Simulation summary

RPBE//rev-vdW-DF2 gives the reaction RuCp2* → Ru(Cp)* + (Cp)* on Ru(10-15) precovered with 8.9 NH per nm² (1.69 nm² surface supercell) (remark: it binds differently on the clean surface) an energy of the transition state less that on the clean surface, both relative to the gas of 4.42 eV.
optB88-vdW//rev-vdW-DF2 gives the reaction Rh(MeCp)(chd)* → Rh(MeCp)* + chd* on Rh(111) precovered with 7.6 CO per nm² (1.57 nm² cell, chd: 1,3-cyclohexadiene) (remark: the same calculation in rev-vdW-DF2 missed its lab check on clean surfaces' barriers; the barrier may be too high, as the path starts above the reactants' lowest state; the clean surface's value is doubtful) an energy of the transition state less that on the clean surface, both relative to the gas of -0.55 eV.
RPBE//rev-vdW-DF2 predicts that acac ligand detachment from Ir(acac)3* to give Ir(acac)2* + acac* on Ir(111) with Al preadsorbed at 11.2 × 10¹⁴ atoms/cm² (1.61 nm² cell, acac: acetylacetonate) (remark: the surface itself rearranges; the layer rearranges into a higher form than its reference, and a lower one may exist; the search may have missed a lower arrangement of the layer; the clean surface was searched harder than the layer; DFT didn't follow the whole path; the clean surface's value is doubtful; it binds differently on the clean surface) has an energy of the transition state less that on the clean surface, both relative to the gas of -2.00 eV.